Simulation summary

Task: estimate the hybrid DFT (HSE06) result for O_i near the SiO₂/4H-SiC interface, polar (0001) and (000-1) faces (depth 7.2 Å into 4H-SiC measured from interface 1, the (0001) Si face of 4H-SiC facing SiO₂, 1 C and 2 Si bonding partners at charge +2, 4 Si at charge -2) (remark: one site in one model; one charge is only metastable; its depth differs with its charge; this method missed its lab check; includes rebonding).
Answer: E_vert(+2 → +1) − EV in 4H-SiC 0.37 eV, E_rel (q: +2 → +1, after the vertical transition) 0.55 eV and ΔQ = (Σ mi ΔR_i²)^½ between charge states +2 and +1 10.0 amu^½ Å